Compound; Space group; System; Method; Remark; Result
monoclinic HfO2; -; point defect Ir_i, net spin 0 μB at charge +1 and 1 μB at charge 0; HISS; "one charge is never the lowest (negative U); such values missed their lab check"; Franck-Condon photoionization energy for electron release from charge 0 2.88 eV
InGaZnO4; P2/m; P on O's site, with its cations ordered, on the O site with 2 Ga + 2 Zn neighbours at a mean 2.03 Å, net spin 0 μB at charge +1 and 1 μB at charge 0, in a metastable form at charge +1; DD-r2SCAN; "one charge is never the lowest (negative U); such values missed their lab check"; "Franck-Condon photoionization energy for electron release from charge 0 2.93 eV; E_em for hole capture at q = 0 (vertical, if radiative) 1.16 eV"
α-quartz O2Si; P3_221, No. 154; point defect Si_i, net spin 0 μB at charge +4 and 1 μB at charge +3, in a metastable form at charge +3; DD-r2SCAN; "one charge is never the lowest (negative U); an unsure charge correction; such values missed their lab check"; "Franck-Condon photoionization energy for electron release from charge +3 9.63 eV; E_em for hole capture at q = +3 (vertical, if radiative) 0.95 eV"
β-Ga2O3; -; point defect C_i, net spin 1 μB at charge +3 and 0 μB at charge +2, in a metastable form at charge +3; HISS; "one charge is never the lowest (negative U); the host also self-traps holes; such values missed their lab check"; vertical optical transition energy for hole ionization at q = +3 4.15 eV
baddeleyite (O2Zr); -; point defect Ru_Zr, net spin 2 μB at charge +2 and 3 μB at charge +1; r2SCAN meta-GGA; "the spin is unsure; a lower electronic state was found; the host also self-traps holes; such energies were too low in their lab check"; vertical optical transition energy for hole ionization at q = +2 1.46 eV
HfZrO4; Pc; interstitial H, net spin 0 μB at charge +1 and 1 μB at charge 0; DD-r2SCAN; "one charge is never the lowest (negative U); such values missed their lab check"; Franck-Condon photoionization energy for electron release from charge 0 1.96 eV
diamond cubic Si; Fd-3m, No. 227; Au_Si-In_Si pair, net spin 1 μB at charge -1 and 0 μB at charge -2; HSE06 hybrid DFT; such energies were too low in their lab check; "Franck-Condon photoionization energy for electron release from charge -2 0.18 eV; E_em for hole capture at q = -2 (vertical, if radiative) 0.96 eV"
β-N4Si3; -; point defect Ti_i, net spin 2 μB at charge 0 and 1 μB at charge -1, in a metastable form at charge -1; HISS; "one charge is never the lowest (negative U); such values missed their lab check"; "Franck-Condon photoionization energy for electron release from charge -1 0.86 eV; E_em for hole capture at q = -1 (vertical, if radiative) 5.76 eV"
α-GaN; -; In_Ga-V_N pair, net spin 0 μB at charge +1 and 1 μB at charge 0; DD-r2SCAN; such values missed their lab check; "Franck-Condon photoionization energy for electron release from charge 0 1.16 eV; E_em for hole capture at q = 0 (vertical, if radiative) 2.53 eV"
4H-CSi; -; P_C-V_Si pair, on the hexagonal site of Si and the quasi-cubic site of C, net spin 0 μB at charge -1 and 1 μB at charge -2, in a metastable form at charge -2; r2SCAN meta-GGA; "the same atoms are lower as another defect; such energies were too low in their lab check"; "Franck-Condon photoionization energy for electron release from charge -2 0.86 eV; E_em for hole capture at q = -2 (vertical, if radiative) 1.74 eV"